[r2SCAN+rVV10] Rb4Ce3YSe8 [R-3m]: formation energy = -2.02 eV per atom
[r2SCAN+rVV10] C₈H₉BrOS [P-1]: formation energy = -0.07 eV per atom